DFT results

* HfO₂ (hafnium(IV) oxide) in P2₁/c, No. 14, baddeleyite cell with a < b < c and monoclinic angle 100°, strained equibiaxially in tension in (010), out-of-plane dimension free to relax: r2SCAN separation of the hafnium–oxygen neighbours most extended by the load when biaxially strained by 0% 2.239 angstrom, separation of the hafnium–oxygen neighbours most extended by the load when biaxially strained by 0.8% 2.261 angstrom, separation of the hafnium–oxygen neighbours most extended by the load when biaxially strained by 2% 2.295 angstrom, separation of the hafnium–oxygen neighbours most extended by the load when biaxially strained by 3% 2.332 angstrom, separation of the hafnium–oxygen neighbours most extended by the load when biaxially strained by 4% 2.377 angstrom